At the HSEsol level, ordered Sn0.5Ge0.5Se2 (Cmmm) shows a lowest ω_opt(Γ) (< 0 if imaginary) of -95.27 cm^-1. At the PET-OMat-S (machine-learned potential) level, Cu2HgSnS4 (I-42m) (-2% uniaxial strain along [110]) shows a lowest ω_opt(Γ) (< 0 if imaginary) of 43.62 cm^-1. At the r2SCAN level, Hg3MgSeTe3 (Pmm2) shows a lowest ω_opt(Γ) (< 0 if imaginary) of 14.79 cm^-1. According to HSE06+D3(BJ), Nb3Te2 (I4/mmm) (under biaxial strain of +1% in the (001) plane) has a lowest ω_opt(Γ) (< 0 if imaginary) of 54.88 cm^-1. At the PBEsol level, ordered Mg0.5Zn0.5S (P-4m2) ((001)-plane biaxial strain: +2%, cell clamped out of plane) shows a lowest ω_opt(Γ) (< 0 if imaginary) of 105.4 cm^-1, an average ε∞ of 5.055, a zero-frequency electronic refractive index (directional average) of 2.248 and a birefringence Δn (ne − no) of -0.043. At the GFN1-xTB (tight binding) level, In4As3Bi (Amm2) shows a lowest ω_opt(Γ) (< 0 if imaginary) of -29.20 cm^-1. According to PET-MAD-S 1.6 (machine-learned potential), ordered LaTe0.5S0.5 (R3m) has a lowest ω_opt(Γ) (< 0 if imaginary) of 98.74 cm^-1. At the r2SCAN level, AlB2-type chromium diboride (under biaxial strain of +1.5% in the (11-20) plane) shows a lowest ω_opt(Γ) (< 0 if imaginary) of 398.4 cm^-1. According to HSE06, LaPdZnSi2 (I-4m2) (cell parameters taken from LaPdZnGe2) has a lowest ω_opt(Γ) (< 0 if imaginary) of 80.24 cm^-1. At the PBEsol level, In2PAs (P3m1) (+1.2% biaxial strain in the (0001) plane) shows a lowest ω_opt(Γ) (< 0 if imaginary) of 36.20 cm^-1. At the MACE-MPA-0 (machine-learned potential) level, Sr2NbO4 (I4/mmm) (under 20 GPa pressure) shows a lowest ω_opt(Γ) (< 0 if imaginary) of 120.1 cm^-1. According to SevenNet-0 (machine-learned potential), SrMg3SnN4 (Cm) ((001)-plane biaxial strain: +2.25%, cell clamped out of plane) has a lowest ω_opt(Γ) (< 0 if imaginary) of 49.48 cm^-1. According to HSE06, TaPt2Ni (I-4m2) has a lowest ω_opt(Γ) (< 0 if imaginary) of 117.2 cm^-1. According to PBEsol, KHgInBr6 (P312) has a lowest ω_opt(Γ) (< 0 if imaginary) of 25.10 cm^-1, an average ε∞ of 3.686 and a zero-frequency electronic refractive index (directional average) of 1.920. At the HSE06 level, Ba5Te3SSe (Cm) shows a lowest ω_opt(Γ) (< 0 if imaginary) of 45.16 cm^-1. According to r2SCAN, Au8Al (I4/mmm) has a lowest ω_opt(Γ) (< 0 if imaginary) of 40.71 cm^-1. According to r2SCAN, η-AuSn4 (Ccce) ([001] axis strained by +1.6%, remaining dimensions unchanged) has a lowest ω_opt(Γ) (< 0 if imaginary) of 30.82 cm^-1. At the r2SCAN level, CsRbTe (P4/nmm) (under biaxial strain of +3% in the (001) plane) shows a lowest ω_opt(Γ) (< 0 if imaginary) of 37.61 cm^-1, an average ε∞ of 3.233, a zero-frequency electronic refractive index (directional average) of 1.798 and a birefringence Δn (ne − no) of -0.006. At the PBEsol level, ordered Mg0.5Cd0.5S (R3m) (under 6 GPa pressure) shows a lowest ω_opt(Γ) (< 0 if imaginary) of 41.41 cm^-1, a mean κ_lat (T = 300 K) of 4.717 W m-1 K-1, a phonon thermal conductivity perpendicular to the c-axis at room temperature of 5.272 W m-1 K-1, a c-axis phonon thermal conductivity κph at room temperature of 3.607 W m-1 K-1 and an isotopically pure lattice thermal conductivity κ_pure at room temperature, averaged over x, y and z of 4.772 W m-1 K-1. At the r2SCAN level, Pd3TeSe5 (R3) shows a lowest ω_opt(Γ) (< 0 if imaginary) of 95.20 cm^-1. At the HSE12 level, ReMn2Ga (Fm-3m) (remark: doubtful: the cells may be in different spin or electronic states, so their differences needn't come from the stated change) shows a lowest ω_opt(Γ) (< 0 if imaginary) of -40.68 cm^-1. At the r2SCAN level, ordered Sn0.2Si0.4Ge0.4 (Cm) shows a lowest ω_opt(Γ) (< 0 if imaginary) of 61.23 cm^-1. At the r2SCAN level, InGa3As2Sb2 (R3m) (under biaxial strain of -1.5% in the (11-20) plane) shows a lowest ω_opt(Γ) (< 0 if imaginary) of 30.68 cm^-1. According to MEAM (force field), CsCl-type NiMn ([110] axis strained by +1.6%, remaining dimensions unchanged) has a lowest ω_opt(Γ) (< 0 if imaginary) of 296.5 cm^-1.